Calculated properties

[r²SCAN+rVV10] 5.8Nb2O5–94.2TeO2 glass (mol%) (remark: a learned potential made the glass; this method failed its lab check; its conductivities tend to be low): Allen-Feldman thermal conductivity at 100 K = 0.304 W/m·K, Allen-Feldman thermal conductivity at 150 K = 0.391 W/m·K, Allen-Feldman thermal conductivity at 200 K = 0.453 W/m·K, Allen-Feldman thermal conductivity at 250 K = 0.497 W/m·K, Allen-Feldman thermal conductivity at 400 K = 0.571 W/m·K, Allen-Feldman thermal conductivity at 500 K = 0.595 W/m·K